HF adsorbed on Si(100)-(2×1) with one OH and one H per dimer, all OH on the same side of the row, coverage 0.85 per nm², intact; r2SCAN+rVV10; min. d(H···O), H-bond with the adsorbed molecule's F-H as the donor: 1.53 Å; largest F-H bond length change upon adsorption: 0.047 Å